DFT results

magnesium fluosilicate [R-3], gap: HSE06, wavelength: 157, thickness: 500
functional: an independent-particle absorption spectrum (r2SCAN, shifted to HSE06's gap)
theoretical blueshift of the optical absorption onset from the electronic band gap: 0.55 eV
157 nm refractive index: 1.42
birefringence value (Δn) at λ = 157 nm: 0.001

Mg3B2N4 [P4_2/nnm]
functional: r²SCAN
ΔHf: -0.99 eV per atom